PBEsol predicts that a (11-20)-oriented NiZnSn2 surface in P-3m1 (slab thickness = 8.3 Å) has a specific surface energy of 1.02 J m⁻². PBEsol predicts that Sc replacing Zr in BaZrAg2Sb4 in P4mm (site fraction 1/4) (remark: doubtful) has a density of states within about 0.4 eV of the Fermi energy of 0.391 states/eV per atom. SevenNet-0 (machine-learned potential) gives Hf replacing Zr (next to 3 C and 3 N) in Zr3CN2 in P-3m1 (site fraction 1/12) a substitution energy of -0.22 eV. r2SCAN predicts that a neutral Al vacancy in rock salt AlAs in Fm-3m (supercell of 54 atoms) has a density of states within about 0.4 eV of the Fermi energy of 0.370 states/eV per atom.